Calculated properties

Rb3K3CdBr8 (space group R-3m); r2SCAN+rVV10; magnitude of CQ(K) 1.59 MHz; highest nuclear quadrupole resonance frequency of potassium 0.832 MHz; main component Vzz of the EFG tensor at Cd 0.36 ×10²¹ V/m²; quadrupole asymmetry parameter for cadmium 0.00